Calculated properties

With HSE06 on r2SCAN geometries, we obtain for an In atom (bonded to 6 O; 2.96 Å from the defect) at interstitial H (charge -1; as a hydroxyl; nearest metals Zn at 2.7 Å, In at 2.7 Å, In at 2.8 Å, Zn at 2.8 Å and In at 3.0 Å) in amorphous In-Zn oxide (In:Zn = 1:1) (remark: such values missed their lab check, which had only other elements; a learned potential made the glass; it may ionize in a larger cell; metals trap two of the electrons, and in HSE06 such forms are almost never as stable as charge +1; includes a lasting rearrangement of the glass) a C_Q (e²qQ/h) of ¹¹⁵In of -277 MHz.
With rev-vdW-DF2, we obtain for the conversion of adsorbed Ru(CH2CHCH2)2 and adsorbed hydrogen into adsorbed Ru(CH2CHCH2) and adsorbed CH3CHCH2 on Ru(0001) (remark: this method puts whole depositions too far uphill) an energy of reaction with all species adsorbed separately of 0.26 eV.
Calculations on the reaction Si-F + HCl → Si-Cl + HF of one molecule with one Si-F bond in FSG (SiOF) with 7 at.% F (modeled as Si36F8O68) (at one 1.58 Å bond picked for a low transition state, with the attacked Si bonded to F at 1.58, O at 1.60, O at 1.61 and O at 1.61 Å, and the leaving F to 1 Si, with the molecule beside it, before it reacts) with r2SCAN+rVV10 (remark: the glass is a bond-switching model) yield a q_Bader(attacked Si) of 3.28 e, a leaving F Bader charge of -0.85 e, a QTAIM charge of the molecule's Cl atom of -0.34 e and a Bader effective charge of the H atom that undergoes transfer of 0.36 e.
Calculations on cubic metallic rhodium (Rh) in Fm-3m, no. 225 (under a constant hydrostatic tension of 2 GPa, in tension along [100], other stresses relaxed, stress and strain counted from the hydrostatic state) with PBEsol (remark: past the first instability in r2SCAN) yield a true tensile stress σ at ε = 27.5% of 38.4 GPa, a true tensile stress σ at ε = 30% of 38.7 GPa, a true tensile stress σ at ε = 32.5% of 38.6 GPa, a true tensile stress σ at ε = 35% of 38.2 GPa and a true tensile stress σ at ε = 37.5% of 37.5 GPa.
With HSE06, we obtain for F on O's site in amorphous In-Zn oxide (In:Zn = 1:5) (at an O site originally bonded to Zn at 1.93 Å, Zn at 1.99 Å, Zn at 2.04 Å, Zn at 2.07 Å) (remark: a learned potential made the glass; not checked against measurements; one site in one model; in a larger cell the conduction band may take its electrons) an Ec − ε(-/+) of -1.15 eV.
Calculations on interstitial H in amorphous In-Ga-Zn oxide (In:Ga:Zn = 3:2:1) (174-atom sample no. 3) with r2SCAN (remark: a learned potential made the glass; not checked against measurements) yield an average site energy over all O sites, referenced to the lowest-energy configuration found, q = +1 of 0.88 eV and a root-mean-square deviation of the site energy from its mean over all O sites, q = +1 of 0.32 eV.
Calculations on one NH3 molecule in borophosphosilicate glass (Si28B6P4O75, B:P:Si = 3:2:14) with PBE0-D3(BJ) on r2SCAN+rVV10 geometries (remark: not checked against measurements; the glass is a bond-switching model; in some cells a structure isn't fully relaxed) yield an energy of solution at the energetically preferred site (w.r.t. the free gas, negative means bound, median of 5 model cells) of -1.00 eV.
Calculations on the gas-phase ion-pair formation e⁻ + Pt(CO)2(NCMe) → Pt(CO)(NCMe)⁻ + CO⁺ + e⁻ (NCMe: acetonitrile) with B2GP-PLYP-D3(BJ)//ωB97X-D3(BJ) (remark: not checked against measurements) yield a thermochemical threshold Eth(0 K) of 14.26 eV.
Calculations on an extra O atom in amorphous TaC (in one cell, at the most stable site, with nearby atoms Ta 2.02, Ta 2.09, Ta 2.10, Ta 2.10 Å away, without zero-point energy) with RPBE on rescaled r2SCAN geometries (remark: not checked against measurements; the glass itself settled at a site, which makes this unsure; a most stable site has a host atom moved to another place, and a lower one may have been missed; a learned potential made the glass) yield a dissolution energy per atom from gaseous triplet O2 at the most stable site of -2.85 eV.
With HSE06 on r2SCAN geometries, we obtain for a knocked-on carbon atom in hexagonal carborundum (SiC) in P63mc, no. 186 (4H polytype, on one of the polytype's inequivalent sites, bonded to 4 Si, 192-atom cell at 0 K, kicked along [-0.03 -0.97 1 0.8], 57° from pointing at a bonded neighbour, on a line that passes 1.6 Å from the Si atom 4.1 Å ahead, one trajectory after a recoil of 22.6 eV) (remark: not checked against measurements) a maximum potential energy along the trajectory relative to the perfect crystal of 19.96 eV.
With harmonic transition-state theory on optB88-vdW//rev-vdW-DF2, we obtain for the reaction SiCl3* → SiCl2* + Cl* on Ni/Si-terminated NiSi(010) (axes b < a < c) (remark: the same calculation in rev-vdW-DF2 missed its lab check on barriers) a log10 of the forward rate constant in s⁻¹ at 200 °C of 10.3, a log10 of the forward rate constant in s⁻¹ at 300 °C of 10.6, a log10 of the forward rate constant in s⁻¹ at 400 °C of 10.8 and a log10 of the backward rate constant in site⁻¹ s⁻¹ at 300 °C and unit coverages of 4.8.
With HSE06 on r2SCAN+rVV10 geometries, we obtain for wurtzite GaN with Zn on 16.7% of the cation sites and Zr on 16.7% of the cation sites (stress-free, one quasi-random Ga32Zn8Zr8N48 cell, uniform polarization reversal through the layered hexagonal structure) (remark: not checked against measurements) a polarisation switching barrier of 279.1 meV per formula unit.